Computed values

Task: estimate the optB86b-vdW result for a (100) slab of α-uranium disilicide (slab thickness = 3.8 Å).
Answer: vacuum work function 3.5 eV
Experimentally, USi2 (phase not stated) has a work function of 3 eV (thermionic emission).

Q: What does r²SCAN give for the (100) surface of BaFe2Se4 (I4/m) (7.7 Å film)?
A: The vacuum work function is 5.4 eV.

Task: estimate the GGA-PBEsol result for a (10-10) slab of SrAu2AgZn2 intermetallic (P-3m1) (slab thickness = 7.7 Å).
Answer: vacuum work function 4.4 eV

Task: estimate the GGA-PBEsol result for a (001) slab of Pt2Ni intermetallic (I41/amd) (slab thickness = 5.7 Å).
Answer: vacuum work function 5.4 eV

Task: estimate the GGA-PBEsol result for a (0001) slab of Mg3YZn3 intermetallic (P63/m) (slab thickness = 4.5 Å).
Answer: vacuum work function 4.0 eV

Task: estimate the LDA result for a (001) slab of Y5Ir2 intermetallic (C2/c) (slab thickness = 7.1 Å).
Answer: vacuum work function 2.7 eV

Q: What does GGA-PBEsol give for the (0001) surface of ScPt2Zn2Ga2 (R-3m) (6.9 Å film) (remark: doubtful)?
A: The vacuum work function is 4.1 eV.

Task: estimate the HISS result for a (11-20) slab of Sc4Pt2AgZn intermetallic (R-3m) (slab thickness = 9.3 Å).
Answer: vacuum work function 3.8 eV

Task: estimate the r²SCAN+SOC result for a (10-10) slab of Sc3Ru2Ir intermetallic (P-3m1) (slab thickness = 11.7 Å).
Answer: vacuum work function 3.7 eV

Task: estimate the LDA result for a (10-10) slab of RuZn2Si (ruthenium zinc silicide) (P63/mmc) (slab thickness = 10.3 Å).
Answer: vacuum work function 4.6 eV

Task: estimate the r²SCAN+SOC result for the (110) surface of Ta2VW3 (P4/mmm) (6.7 Å film).
Answer: vacuum work function 4.9 eV

Task: estimate the GGA-PBEsol result for a (110) slab of TiNbMoAl intermetallic (P4mm) (slab thickness = 9.2 Å).
Answer: vacuum work function 4.7 eV

Task: estimate the LDA result for a (100) slab of V5Pd7 intermetallic (C2/m) (slab thickness = 8.1 Å).
Answer: vacuum work function 4.6 eV

Task: estimate the GGA-PBEsol result for a (010) slab of Bi2InSbTe6 (Imm2) (slab thickness = 12.7 Å) (remark: doubtful: the cells may differ in a second way, such as a distortion that only some of them made, so their differences needn't come from the stated change).
Answer: vacuum work function 4.4 eV

Q: What does SOGGA give for the (110) surface of Sc2AgGa (P4/mmm) (7.0 Å film)?
A: The vacuum work function is 3.7 eV.

Task: estimate the GGA-PBEsol result for the (110) surface of WPtAu (P4/nmm) (9.8 Å film).
Answer: vacuum work function 5.0 eV

Task: estimate the r²SCAN+D4+SOC result for a (11-20) slab of Ba3Au intermetallic (R-3m) (slab thickness = 13.8 Å).
Answer: vacuum work function 2.4 eV

Q: What does r²SCAN+SOC give for the (11-20) surface of Ba2Pt2Al (R-3m) (4.4 Å film)?
A: The vacuum work function is 2.1 eV.

Task: estimate the r²SCAN+SOC result for a (110) slab of Ta5Pd intermetallic (P4/mmm) (slab thickness = 7.0 Å).
Answer: vacuum work function 4.6 eV

Q: What does HSE06 give for the (11-20) surface of Ti2GaN (R3m) (5.9 Å film)?
A: The vacuum work function is 3.3 eV.

Q: What does LDA give for a (101) slab of TiNi4Al5 intermetallic (P4/mmm) (slab thickness = 11.2 Å)?
A: The vacuum work function is 4.6 eV.

Task: estimate the r²SCAN result for a (010) slab of La2Co2Ge2N (C2/m) (slab thickness = 7.9 Å).
Answer: vacuum work function 3.7 eV

Q: What does HISS give for a (001) surface slab of YFe4Sn6 intermetallic (thickness ≈ 9 Å, indices referred to the ordered cell, Ge substituted for the outermost Sn) (remark: doubtful)?
A: The vacuum work function is 4.9 eV.

Q: What does GGA-PBEsol give for a (001) surface slab of Ba2Sr2Zn intermetallic (thickness ≈ 13 Å, indices referred to the ordered cell, Eu substituted for the outermost Sr)?
A: The vacuum work function is 2.5 eV.